{"compound": "Ag5Cu4", "space_group": "I4/mmm", "method": "EAM (force field)", "shear modulus (Hill average) [GPa]": 28.99, "Young's modulus (Hill average) [GPa]": 80.18, "elastic constant C11 [GPa]": 146.8, "elastic constant C12 [GPa]": 81.63, "elastic constant C13 [GPa]": 111.2, "elastic constant C33 [GPa]": 130.0}
{"compound": "Sc6RuTeSe", "space_group": "P-6", "method": "PET-OMAD-S (machine-learned potential)", "shear modulus (Hill average) [GPa]": 32.57, "Young's modulus (Hill average) [GPa]": 85.16, "highest zone-centre vibration of the computed cell [cm⁻¹]": 266.9, "energy of mixing from Sc6RuSe2 and Sc6RuTe2 in the P-62m structure [meV/atom]": 3.159, "Poisson's ratio (Hill average)": 0.307, "longitudinal speed of sound in a polycrystal [km/s]": 4.720}
{"compound": "ordered Ba0.2Ca0.8Te", "space_group": "C2/m", "method": "PET-OMAD-S (machine-learned potential)", "shear modulus (Hill average) [GPa]": 21.92, "Young's modulus (Hill average) [GPa]": 54.33, "Poisson's ratio (Hill average)": 0.239, "longitudinal speed of sound in a polycrystal [km/s]": 3.698, "transverse speed of sound in a polycrystal [km/s]": 2.165, "elastic Debye temperature [K]": 222.3}
{"compound": "Li2AgMnCl6", "space_group": "P1", "method": "PET-OMat-S (machine-learned potential)", "shear modulus (Hill average) [GPa]": 8.83, "Young's modulus (Hill average) [GPa]": 22.91, "Poisson's ratio (Hill average)": 0.297}
{"compound": "ordered Al0.5In0.5O", "space_group": "I4mm", "method": "BLYP", "shear modulus (Hill average) [GPa]": 41.21, "Young's modulus (Hill average) [GPa]": 107.7, "energy of mixing from InO and AlO in the I4/mmm structure [meV/atom]": -34.61, "Poisson's ratio (Hill average)": 0.307}
{"compound": "Cd2Ir2AlSn3", "space_group": "Cm", "method": "PET-MAD-S 1.6 (machine-learned potential)", "shear modulus (Hill average) [GPa]": 43.04, "Young's modulus (Hill average) [GPa]": 113.1, "highest zone-centre vibration of the computed cell [cm⁻¹]": 263.0, "energy of mixing from CdIrSn2 and CdIrAl2 in the Cmcm structure [meV/atom]": -2.035, "Poisson's ratio (Hill average)": 0.313, "longitudinal speed of sound in a polycrystal [km/s]": 3.898}
{"compound": "V2TiMoO8", "space_group": "Immm", "method": "CHGNet 0.3.0 (machine-learned potential)", "shear modulus (Hill average) [GPa]": 57.54, "Young's modulus (Hill average) [GPa]": 156.3, "Poisson's ratio (Hill average)": 0.358, "longitudinal speed of sound in a polycrystal [km/s]": 7.384, "transverse speed of sound in a polycrystal [km/s]": 3.472, "elastic Debye temperature [K]": 525.8}
{"compound": "YNi2Ga", "space_group": "R-3m", "method": "MACE-MPA-0 (machine-learned potential)", "shear modulus (Hill average) [GPa]": 41.64, "Young's modulus (Hill average) [GPa]": 109.0, "elastic constant C11 [GPa]": 179.1, "elastic constant C12 [GPa]": 76.94, "elastic constant C13 [GPa]": 63.24, "elastic constant C33 [GPa]": 115.5}
{"compound": "Zr3O2", "space_group": "R-3c", "method": "MACE-MPA-0 (machine-learned potential)", "shear modulus (Hill average) [GPa]": 79.24, "Young's modulus (Hill average) [GPa]": 208.2, "elastic constant C11 [GPa]": 288.1, "elastic constant C12 [GPa]": 138.2, "elastic constant C13 [GPa]": 136.5, "elastic constant C33 [GPa]": 281.4}
{"compound": "Ta2Mo", "space_group": "P-3m1", "method": "MACE-MPA-0 (machine-learned potential)", "shear modulus (Hill average) [GPa]": 58.47, "Young's modulus (Hill average) [GPa]": 162.4, "elastic constant C11 [GPa]": 314.9, "elastic constant C12 [GPa]": 197.8, "elastic constant C13 [GPa]": 217.3, "elastic constant C33 [GPa]": 297.7}
{"compound": "Zr5Sc3Si", "space_group": "Fmm2", "method": "MACE-MPA-0 (machine-learned potential)", "shear modulus (Hill average) [GPa]": 36.09, "Young's modulus (Hill average) [GPa]": 94.25, "highest zone-centre vibration of the computed cell [cm⁻¹]": 227.1, "energy of mixing from Sc8Si and Zr8Si in the I4/mmm structure [meV/atom]": -5.390, "Poisson's ratio (Hill average)": 0.306, "longitudinal speed of sound in a polycrystal [km/s]": 4.931}
{"compound": "SrPtSn3", "space_group": "Fmm2", "method": "SevenNet-l3i5 (machine-learned potential)", "shear modulus (Hill average) [GPa]": 4.51, "Young's modulus (Hill average) [GPa]": 13.22, "elastic constant C11 [GPa]": 76.69, "elastic constant C12 [GPa]": 52.33, "elastic constant C13 [GPa]": 62.92, "elastic constant C33 [GPa]": 87.89}